Simulation summary

| Compound | Symmetry | Theory | Remark | Mixing enthalpy with respect to Cmmm KTl₂F₇ and Cmmm KIn₂F₇ [meV per atom] |
|---|---|---|---|---|
| KTlInF7 | Amm2 | vdW-DF2 | doubtful: it includes the strain energy of another functional's geometry | 5.217 |